DFT results

| Formula | System | Theory | Remark | Shortest Ti–B distance among the neighbors of Ti and of its initial site [Å] | k_stretch(Ti–B) for the B closest to Ti among those adjacent to it or to its initial site [eV/Å²] | Ti–B distance for the 2nd nearest B atom among the neighbors of Ti and of its initial site [Å] | Ti–B bond-stretching force constant k (2nd closest B among the neighbours of Ti and of its original site) [eV/Å²] | Ti–B distance for the 3rd nearest B atom among the neighbors of Ti and of its initial site [Å] | Longitudinal spring constant between titanium and its 3rd nearest boron atom among the neighbors of its relaxed and initial positions [eV/Å²] |
|---|---|---|---|---|---|---|---|---|---|
| cubic boron monoarsenide | point defect Ti_B, charge-neutral, 1 unpaired spin, Ti relaxed off-center to an interstitial-like position next to a vacancy | HSE | its small supercell probably lowers the symmetry; rough, as its electronic state depends on the k-points | 2.18 | 5.3 | 2.21 | 6.2 | 2.25 | 5.7 |